DFT results

Crystal & Theory & Remark & Result \\
\hline
ZrO2 with a Zr3Fe metal gate & r2SCAN meta-GGA & a learned potential made the glass; this method failed a lab check: effective work function on HfO₂ & metal gate effective work function 3.68 eV \\
PtAs2(100)/Xe(100) junction & r2SCAN+rVV10 & - & interface separation energy 0.211 J/m2; shortest nearest-neighbor distance across the interface 3.91 Å; interface dipole Δ 0.341 eV \\
AlxGa1−xN (x = 0.5)/AlN heterojunction grown on AlN(10−10) & HSE06 + SOC & this method failed a lab check: barrier for holes & valence-band edge of Al0.5Ga0.5N above that of AlN 0.456 eV \\
In0.1875Al0.125Ga0.6875As/In0.125Ga0.875As0.8125P0.1875 heterojunction grown on GaAs(001) & HSE06 + SOC & - & conduction-band edge of In0.125Ga0.875As0.8125P0.1875 above that of In0.1875Al0.125Ga0.6875As 0.0156 eV; valence-band edge of In0.1875Al0.125Ga0.6875As above that of In0.125Ga0.875As0.8125P0.1875 0.0570 eV; calculated energy gap of In0.1875Al0.125Ga0.6875As 1.23 eV; calculated energy gap of In0.125Ga0.875As0.8125P0.1875 1.30 eV \\